First-principles data

## MgCuInTe3 [Cm]
DFT-r2SCAN results
formation energy: -0.57 eV per atom

## titanium cadmium nitride (Ti₂CdN) [Cmcm]
DFT-PBEsol results
volume: 13.8 Å³ per atom